Calculated properties

a-InGaZnO (In:Ga:Zn = 1:4:1), Ga atom (neighbours O at 1.86, 1.86, 1.96, 1.97 and 1.99 Å; nearest metal Zn at 2.87 Å; 3.83 Å from the defect) at an O vacancy (charge +2; the missing O was bonded to 2 Ga and 1 Zn; nearest metals Ga at 2.2 Å, Zn at 2.5 Å, Ga at 2.9 Å, Ga at 3.0 Å and Ga at 3.2 Å) / LAK ΔSCF on r2SCAN geometries (remark: not checked against measurements; a learned potential made the glass; includes a lasting rearrangement of the glass; without the cell's charged background, about 0.2 eV higher per unit of positive charge) / Ga 2p chemical shift in binding energy, referenced to the average of all Ga sites in the defect-free film -0.67 eV
amorphous Ga-Zn oxide (Ga:Zn = 5:1), Ga atom (neighbours O at 1.82, 1.83, 1.86 and 1.88 Å; nearest metal Ga at 2.82 Å; 1.96 Å from the defect) at an O vacancy (charge +2; the missing O was bonded to 3 Ga; nearest metals Ga at 2.0 Å, Ga at 2.1 Å, Ga at 2.7 Å, Ga at 2.7 Å and Zn at 3.2 Å) / HSE06 ΔSCF on r2SCAN geometries (remark: not checked against measurements; a learned potential made the glass; without the cell's charged background, about 0.2 eV higher per unit of positive charge) / Ga 2p chemical shift in binding energy, referenced to the average of all Ga sites in the defect-free film 0.23 eV
SiO₂/GaN (polar faces), Ga atom (bonded to 2 O at 1.78 to 2.04 Å and 2 N at 1.91 to 1.92 Å; 2.0 Å from the defect's centre; 0.7 Å into the GaN from the interface at the Ga face (0001) of GaN) at an N vacancy (charge 0; spin moment 1 μB; 1.3 Å into the GaN from the interface at the Ga face (0001) of GaN) in a stack / r2SCAN ΔSCF on HSE06 geometries (remark: atoms' shifts narrowly missed their lab check; one small model of the interface; the mean of any spin-split line; atoms move off their sites) / Ga 2p core-level shift relative to the mean binding energy inside defect-free GaN 0.18 eV